DFT results

With rVV10, we obtain for In2AsPSe8 (P1, #1) (remark: doubtful: the gap is so narrow that the bands may be inverted) an electron effective mass m* of 0.44 m0. With PBEsol, we obtain for Ga2Al2P3Sb (C2, #5) (remark: doubtful) an electron effective mass m* of 0.29 m0. With PBEsol, we obtain for Rb4OBrI (I4mm, #107) an electron effective mass m* of 0.35 m0. Calculations on Cd3Mg2S3Se2 (R3m) with PBEsol yield an electron effective mass m* of 0.15 m0. With mTASK, we obtain for Tl2ZrBr6 (R-3, #148) an electron effective mass m* of 1.91 m0. With r²SCAN, we obtain for Mg2SnHg3Se3Te3 (Cm, #8) an electron effective mass m* of 0.11 m0. With LDA, we obtain for Ca2BiI (R-3m) an electron effective mass m* of 0.34 m0. With MS1, we obtain for Mg6TiO8 (Fm-3m, #225) (remark: doubtful) an electron effective mass m* of 3.12 m0. With r²SCAN, we obtain for Ag2GeO3 (Cc, #9) an electron effective mass m* of 0.43 m0. Calculations on Cs2SrMg2S4 (C2/m, #12) with PBEsol yield an electron effective mass m* of 0.29 m0. Calculations on Cs2MgSiTe4 (I-42m, #121) with r²SCAN yield an electron effective mass m* of 0.52 m0. With vdW-DF3-opt1, we obtain for Be2Mg2SeTe3 (P-4m2) an electron effective mass m* of 0.31 m0. Calculations on CdSnSiO5 (C2/c, #15) with PBEsol yield an electron effective mass m* of 0.31 m0. Calculations on Li2CdI4 (C2/m) with r²SCAN (remark: doubtful) yield an electron effective mass m* of 0.37 m0. With r²SCAN, we obtain for MgCdZn2TeSe3 (Cm, #8) an electron effective mass m* of 0.14 m0. Calculations on KNa2Au3C6 (C2/m, #12) with r²SCAN yield an electron effective mass m* of 0.32 m0. With r²SCAN, we obtain for HfPb2SiO8 (I-4m2, #119) an electron effective mass m* of 0.26 m0. With vdW-DF-C09, we obtain for LaFBrI (R3m, #160) an electron effective mass m* of 1.34 m0. Calculations on Mg2Cd3S4Te (R3m) with PBEsol yield an electron effective mass m* of 0.15 m0. Calculations on BiSb3Se6 (Pm, #6) with r2SCAN+D3(BJ) yield an electron effective mass m* of 0.14 m0. With r²SCAN, we obtain for B4PAsSb2 (Amm2, #38) an electron effective mass m* of 0.32 m0. Calculations on Rb2TiBr2Cl4 (I4/mmm, #139) with r2SCAN+D3(BJ) (remark: doubtful) yield an electron effective mass m* of 2.22 m0. Calculations on Ca2Sc2O5 (C2/m, #12) with WC yield an electron effective mass m* of 0.85 m0. Calculations on Cs2InScS4 (P-3m1, #164) with PBEsol yield an electron effective mass m* of 0.77 m0.